DFT results

1. S-doped GaAs (F-43m, 6.25% of As sites substituted, 1.4×10²¹ cm⁻³), neutral dopants arranged periodically, fixed undoped r2SCAN cell, without spin-orbit interaction: r2SCAN (remark: the same calculation in HSE06 missed its lab check) increase in the optical gap ΔEg,opt (undoped host, rigid bands, equal electron density) 0.962 eV, m*_opt (undoped host, rigid bands, same electron concentration) 0.234 m₀, unscreened ħω_p (undoped host, rigid bands, same electron concentration) 2.84 eV
2. the gas-phase ion-pair formation e⁻ + NbO(OH)2 → Nb(OH)2⁺ + O⁻ + e⁻: B2GP-PLYP-D3(BJ)//ωB97X-D3(BJ) (remark: not checked against measurements) 0 K thermochemical limit for the reaction 13.09 eV
3. ruthenium aluminide (space group Pm-3m), manganese diffusion by exchange with a vacancy, at an Al lattice site with a paired Al vacancy, rich limits bounded by the pure elements or by spontaneously forming vacancies, no competing compounds included: RPBE on r²SCAN geometries (remark: the same calculation in r2SCAN missed its lab check; the vacancy wasn't relaxed in its final electronic state; diffusion in real samples may be far faster) activation energy of diffusion with equilibrium vacancies, Ru-rich 6.03 eV, activation energy of diffusion with equilibrium vacancies, Al-rich 7.30 eV
4. antipolar orthorhombic (Pbca) Hf0.25Zr0.75O2 with uncompensated vacancies on 3.12% of the O sites, stress-free, one quasi-random Zr24Hf8O62 cell: r²SCAN+rVV10 cell volume per cation 33.33 Å3
5. diamond cubic silicon (space group Fd-3m), technetium interstitial, charge -1, spin 1, about Td symmetry, nucleus: Si with 4 Si at 2.31 to 2.36 Å, 4.77 Å from the atom with the most spin, mean of 4 alike: HSE06 (remark: sensitive to the k-mesh; the isotropic part lacks core polarization) isotropic part of the ²⁹Si hyperfine tensor 6.77 MHz, anisotropic ²⁹Si hyperfine constant b (A∥ = a + 2b) 0.18 MHz
6. aluminum (space group Fm-3m), stretched along [221], otherwise unconstrained: PBEsol true tensile stress at 1% strain 0.89 GPa, true tensile stress at 2.5% strain 2.09 GPa, true tensile stress at 5% strain 3.82 GPa, true tensile stress at 7.5% strain 5.05 GPa, true tensile stress at 10% strain 5.66 GPa, true tensile stress at 12.5% strain 5.79 GPa
7. free pair of neutral zirconium and lead atoms, lowest unrestricted SCF solution located: scalar-relativistic CCSD(T) (remark: unlike r2SCAN's) N↑ − N↓ at 2.4 Å separation 2
8. surface reaction Al(N(CH3)2)2I(ads) → Al(N(CH3)2)I(ads) + N(CH3)2(ads) on Al3Sc(111) with mixed Al/Sc termination: harmonic transition-state theory on optB88-vdW//rev-vdW-DF2 (remark: the same calculation in rev-vdW-DF2 missed its lab check on barriers) log10(k1/s⁻¹), forward step, T = 200 °C 6.1, log10(k1/s⁻¹), forward step, T = 300 °C 7.4, log10(k1/s⁻¹), forward step, T = 400 °C 8.2, log10 of the reverse rate constant in s⁻¹ at 300 °C, per site at unit coverages 7.2, log10 of the fraction of gas-phase collisions with the surface that lead to reaction at 300 °C 0.0
9. reaction of adsorbed MoO2I2 with adsorbed Si(CH3)3 to form adsorbed MoO2I and SiI(CH3)3 on Mo(110): optB88-vdW//rev-vdW-DF2 (remark: the same calculation in rev-vdW-DF2 missed its lab check) ΔE‡ from the separately adsorbed reactants 2.17 eV
10. aqueous species WO(OH)2(H2O)3⁺, distorted octahedral geometry, doublet spin state: ωB97M-V/SMD//B3LYP-D4 with no outer waters W partial atomic charge (IAO) 1.92 e, average IAO charge per water ligand 0.20 e, IAO charge per coordinated OH group (avg.) -0.43 e, oxo oxygen partial charge from intrinsic atomic orbital analysis -0.66 e, IAO partial charge of the most positively charged hydrogen atom 0.454 e, W spin population 0.97
11. polar orthorhombic HfO2 with Si substituting for 6.25% of the cations, (111) film, +2% biaxial strain, Hf30Si2O64 SQS cell, single domain, axis 1 = long axis, axis 3 ∥ P (fluorite reference): r²SCAN+rVV10 (remark: not checked against measurements; the polar phase is strongly distorted) piezoelectric coefficient e33 -2.27 C/m², piezoelectric coefficient e31 -3.04 C/m², piezoelectric coefficient e32 -1.82 C/m², piezoelectric coefficient e15 -0.38 C/m², piezoelectric coefficient e24 0.78 C/m²
12. amorphous InGaZnO4 of low density (5.53 g/cm³), O atom (neighbours Zn at 1.98 Å (which has 4 O), Zn at 2.04 Å (3 O), In at 2.13 Å (4 O), In at 2.28 Å (5 O); 3.39 Å from the defect) at an O vacancy (charge +1; the missing O was bonded to 1 Ga and 2 Zn; nearest metals Ga at 1.6 Å, Zn at 1.9 Å, Ga at 3.0 Å, Zn at 3.2 Å and Ga at 3.7 Å): HSE06 on r²SCAN geometries (remark: a learned potential made the glass; this form is never the stable one in HSE06) Ns↑ − Ns↓ in the atom's PAW sphere 0.006 electrons, on-site p spin magnetisation within the PAW radius 0.048 electrons
13. Σ27 (115)[1-10] symmetric tilt grain boundary in CsCl-type RhAl: PBEsol (remark: not checked against measurements) work of separation 3.80 J/m^2
14. clean Cu(111), MoCl5 adsorbed on a full inhibitor layer of acetic acid (bound by AcOH → C2H3O2* + ½ H2; 6.7 per nm²), less one molecule per cell,, in-plane cell area 1.48 nm², pressure of the gas 10 Pa: transition-state theory on optB88-vdW//r²SCAN+rVV10 (remark: not checked against measurements; it binds more strongly between the inhibitors; the adsorbed precursor is ionized, so this holds only at about one per cell; with estimated vibrations) log10 of the equilibrium fractional coverage of the molecular (non-dissociated) precursor state at 400 °C, ignoring its reactions -3.7
15. beta-Si3N4 (space group P63/m), As on N's site, on the N site with 3 Si neighbours at a mean 1.74 Å, net spin 0 μB at charge 0 and 1 μB at charge -1: HISS (remark: one charge is never the lowest (negative U); from an extrapolated curve; such values missed their lab check) Franck–Condon energy EFC in final charge state -1, from the ground-state geometry of initial charge state 0 1.79 eV, electron–phonon coupling strength (Huang–Rhys factor) in charge state -1, from the geometry of charge state 0 35
16. gaseous 4-CF3C6H4NH2, name: 4-(trifluoromethyl)aniline: ωB97X-D3(BJ) ZPVE 3.356 eV
17. wz-Al0.75Sc0.25N:Mg,Si with 2.08% Mg and 2.08% Si as percentages of all cation sites, σ = 0, single SQS configuration, Al34Sc12SiMgN48: r²SCAN+rVV10 effective coordination number of aluminum 4.0, mean bond distance of Al to its bonded neighbours 1.901 Å, effective coordination number of scandium 4.0, mean bond distance of Sc to its bonded neighbours 2.072 Å, effective coordination number of magnesium 4.0, mean bond distance of Mg to its bonded neighbours 2.054 Å
18. gaseous TiF3(NMe2), name: (dimethylamido)trifluorotitanium: ωB97M-V without VV10//ωB97X-D3(BJ) (remark: not checked against measurements) mean static electronic polarizability ⟨α⟩ 10.3 Å3
19. SiCl2I2 adsorbed on Si-terminated MnP-type RhSi(011) (axes b < a < c): rev-vdW-DF2 (remark: this method missed its lab check) E_ads (negative if bound) -0.88 eV, formation energy relative to HCl(g), SiH4(g), HI(g) and H2(g) -3.75 eV
20. CpH adsorbed on Ni/Si-terminated NiSi(010) (axes b < a < c): r²SCAN+rVV10//rev-vdW-DF2 (remark: the same calculation in rev-vdW-DF2 missed its lab check) E_ads (negative if bound) -2.72 eV, formation energy relative to CH4(g) and H2(g) 4.04 eV
21. 4H-SiC (space group P63mc), interstitial O, 4H polytype, charge +1, spin 1/2, about Cs symmetry, nucleus: C with 4 Si at 1.86 to 1.93 Å, 3.07 Å from the atom with the most spin, mean of 2 alike: HSE06 ¹³C hyperfine tensor eigenvalue with the smallest absolute value 5.27 MHz, intermediate-magnitude principal value of the ¹³C hyperfine tensor 5.38 MHz, largest-magnitude principal value of the ¹³C hyperfine tensor 10.8 MHz, core polarisation term of the ¹³C isotropic HFCC -1.32 MHz
22. dissociation of COOH* into CO2* and H* on N-terminated ε-TaN(10-11): optB88-vdW//rev-vdW-DF2 (remark: the same calculation in rev-vdW-DF2 missed its lab check) forward activation barrier from the adsorbed reactant 0.37 eV
23. the gas-phase dissociative electron attachment e⁻ + GaCl(NH2)2 → Ga(NH2)2 + Cl⁻: B2GP-PLYP-D3(BJ)//ωB97X-D3(BJ) (remark: not checked against measurements) 0 K thermochemical limit for the reaction 1.04 eV
24. aluminum diboride (space group P6/mmm): r2SCAN (remark: not checked against measurements) SF,open/SF,total 72 %, relative Fermi surface area of closed electron-like pockets 27 %
25. perovskite compound BaTiO3, (111) film at +2% biaxial strain, space group Cm, pseudocubic axes a ≤ b ≤ c: r²SCAN+rVV10 (remark: this method missed its lab check; the cell is polar, so this may be a frozen ferroelectric's response; r2SCAN+rVV10 missed a lab check of how strain shifts anatase's soft mode) a-axis soft-mode frequency 160 cm^-1, frequency of the b-polarised soft phonon 156 cm^-1, wavenumber of the soft transverse optical phonon polarised along c 156 cm^-1, soft-mode fraction of the ionic dielectric tensor component ε_ion,aa 0.16, soft-mode fraction of the ionic dielectric constant along b 0.17, soft-mode dielectric strength normalised to the sum over all polar phonons (E ∥ c) 0.18
26. reaction Ru(acac)* → Ru(CH3C(O)CHC(CH2)O)* + H* on Ru(10-15), acac: acetylacetonate: harmonic transition-state theory on rev-vdW-DF2 (remark: this method missed its lab check on barriers) log10(k1/s⁻¹), forward step, T = 200 °C 10.1, log10(k1/s⁻¹), forward step, T = 300 °C 10.5, log10(k1/s⁻¹), forward step, T = 400 °C 10.7, log10 of the reverse rate constant in s⁻¹ at 300 °C, per site at unit coverages 3.9
27. sapphire (alumina), hydrogen interstitial, charge state +1: r2SCAN smallest eigenvalue of the on-site force-constant matrix of H 2.9 eV/Å², H self-force constant in the principal direction of intermediate stiffness 6.0 eV/Å², H self-force constant along the stiffest principal axis 33.6 eV/Å²
28. intact Zn–O bond close to the interface between amorphous SiO2 and the amorphous InGaZnO4 beneath it (model 2), 0.1 Å into the amorphous SiO2 from interface 1, total charge 0, reaction: Zn-O + H2O → Zn-OH + H-O: r2SCAN (remark: one path at one site in one model; not checked against measurements) energy at the top of the minimum-energy path relative to the unreacted neutral site and isolated H2O 0.45 eV, final-state energy relative to the isolated neutral site and gas-phase H2O -0.21 eV
29. gas-phase DEA channel Mo(CO)(NO) + e⁻ → Mo(CO) + NO⁻: B2GP-PLYP-D3(BJ)//ωB97X-D3(BJ) (remark: not checked against measurements; a ground state's spin is unsure; spin-contaminated) 0 K thermochemical limit for the reaction 2.78 eV
30. aqueous-phase ligand exchange between [NbOF2(OH)(H2O)2] and HF yielding [NbOF3(H2O)2] + H2O: ωB97M-V/SMD//B3LYP-D4 with 12 explicit outer waters plus a DLPNO-CCSD(T) correction found without them (remark: not checked against measurements, and ωB97M-V/SMD's mean absolute error on binding constants is 1.8 log units) log_10 K (25 °C) 2.8
31. gas-phase DI channel e⁻ + BCl2(NH2) → 2e⁻ + BCl(NH2)⁺ + Cl: CCSD(T)//ωB97X-D3(BJ) (remark: not checked against measurements) 0 K thermochemical limit for the reaction 12.01 eV
32. SiH3(NiPr2) adsorbed on an α-cristobalite SiO2(101) slab carrying 4.9 Si-CH3 per nm², not dissociated, surface concentration 0.61E14 cm-2: r²SCAN+rVV10 distortion energy of the surface on adsorption 0.01 eV, energy cost of distorting the adsorbate from its free geometry to its adsorbed geometry 0.01 eV, interaction energy between the distorted adsorbate and distorted surface -0.44 eV, ΔEc,nl on adsorption (nonlocal dispersion term) -0.33 eV